DFT results

1. intermetallic Ru$_2$CoSn (space group Fm-3m), (110)-oriented surface, 6.5 Å thick film: r2SCAN meta-GGA (remark: doubtful: it includes the strain energy of another functional's geometry) surface energy 1.7 J/m²